First-principles data

Formula  Space group  System  Method  Result
In3GaAs2Sb2  P-4m2  neutral antimony vacancy, 32-atom cell, from the pure elements  PBE  E_f 2.2 eV
Ge2CO2  I-4m2  -  PBE+D3  theoretical direct band gap 1.406 eV
ordered Rb0.5Na0.5  Pm-3m  -  PBEsol+D3(BJ)  atomic volume 54 Å³ per atom
heazlewoodite (Ni3S2)  -  (0001) slab, 7.0 Å film  PBE  γ_surf 1.4 J/m^2